Computed values

We ran rev-vdW-DF2 on CHCC(CH)O_ads on iridium (100) and found that its shortest C–Ir bond length between adsorbate and surface is 2.04 Å, its length of the C–H bond in the adsorbed state is 1.10 Å, its longest C-C bond length in the adsorbate is 1.52 Å and its length of the C–O bond in the adsorbed state is 1.22 Å.